First-principles data

crystal & symmetry & theory & energy relative to the P-3m1 order with 17% unlike pairs [meV/atom] \\
\hline
ordered GaTe$_{0.25}$Se$_{0.75}$ & P3m1, No. 156 & rev-vdW-DF2 & -0.049 \\